First-principles data

PBEsol run on monoclinic ordered Na0.5Li0.5Ta0.75Nb0.25Te2 [Cm] (remark: doubtful) finished: hole mass (harmonic mean over directions) = 0.927 m_e
r2SCAN run on monoclinic ordered Mg0.5Hg0.5Se0.75S0.25 [Pm] (remark: doubtful) finished: hole mass (harmonic mean over directions) = 0.617 m_e
PBEsol run on orthorhombic PbHg3Se4 [Pmn21] finished: hole mass (harmonic mean over directions) = 0.918 m_e
BEEF-vdW run on orthorhombic Cu2SiSeTe2 [Cmc21] finished: hole mass (harmonic mean over directions) = 0.522 m_e
r2SCAN+D3(BJ) run on orthorhombic Cs4CuAg3O4 [Fmm2] (remark: doubtful) finished: hole mass (harmonic mean over directions) = 3.385 m_e
r2SCAN run on monoclinic BiSbSe3 [Cm] finished: hole mass (harmonic mean over directions) = 0.718 m_e
r2SCAN+D4 run on rhombohedral bismuth(III) telluride (Bi2Te3) [R3m] finished: hole mass (harmonic mean over directions) = 0.244 m_e [expt.: Bi2Te3 (R-3m): hole mass = 0.2 m_e (300 K)]
r2SCAN run on PbGe2Br6 [C2/m], sheet, 3 layers (remark: doubtful) finished: hole mass (harmonic mean over directions) = 1.337 m_e
r2SCAN run on monoclinic Cs2ZnSnTe3Se [Cm] finished: hole mass (harmonic mean over directions) = 0.566 m_e, shear modulus (Hill average) = 9.99 GPa, Young's modulus (Hill average) = 25.25 GPa, energy of mixing from Cs2ZnSnTe4 and Cs2ZnSnSe4 in the I-42m structure = 8.099 meV/atom, Poisson's ratio (Hill average) = 0.264, longitudinal speed of sound in a polycrystal = 2.491 km/s
PBEsol run on Ca5MgTeS5 [Cm] finished: hole mass (harmonic mean over directions) = 0.483 m_e, energy of mixing from Ca5MgS6 and Ca5MgTe6 in the C2/m structure = 36.16 meV/atom
r2SCAN run on Ca3Nb2O8 [C2/m] (remark: doubtful) finished: hole mass (harmonic mean over directions) = 2.483 m_e
r2SCAN run on monoclinic ordered LaTa0.5Nb0.5O4 [Cm] (remark: doubtful) finished: hole mass (harmonic mean over directions) = 2.618 m_e
r2SCAN+D4 run on monoclinic InGa4AlSb6 [Cm] finished: hole mass (harmonic mean over directions) = 0.106 m_e
r2SCAN+D3(BJ) run on monoclinic gallium monosulfide (GaS) [C2/m], isolated sheet, 1 layer (remark: doubtful) finished: hole mass (harmonic mean over directions) = 1.073 m_e
BEEF-vdW run on monoclinic Sc2In2Al3N7 [Cm] (remark: doubtful) finished: hole mass (harmonic mean over directions) = 1.130 m_e
OFR2 run on tetragonal KRb4AuO2Te [P4/mmm] (remark: doubtful) finished: hole mass (harmonic mean over directions) = 1.966 m_e